Computed values

Formula	System	Method	Effective coordination number of Ce	Mean bond length of Ce [Å]	Effective coordination number of Hf	Mean bond length of Hf [Å]	Effective coordination number of Zr	Mean bond length of Zr [Å]
polar orthorhombic (Pca21) Hf0.5Zr0.5O2 with Ce on 12.5% of the cation sites	clamped to the polar phase's (001) plane at +2% biaxial strain, in its own lowest orientation, one quasi-random Hf14Zr14Ce4O64 cell	r2SCAN+rVV10	6.7	2.282	6.6	2.143	6.6	2.155